We ran r²SCAN on Mg2Pd8Se [Immm, No. 71] and found that its Pd 4d PDOS at EF (states/eV/Pd atom) is 0.28 and its Se 4p PDOS at EF (states/eV/Se atom) is 0.51.
When LaAu2GaAl [I-4m2, No. 119] is calculated with r²SCAN, the La 5d PDOS at EF (states/eV/La atom) is 0.77, the La 4f PDOS at EF (states/eV/La atom) is 0.095, the Au 5d PDOS at EF (states/eV/Au atom) is 0.095, the Ga 4s PDOS at EF (states/eV/Ga atom) is 0.033, the Ga 4p PDOS at EF (states/eV/Ga atom) is 0.42 and the Al 3p PDOS at EF (states/eV/Al atom) is 0.39.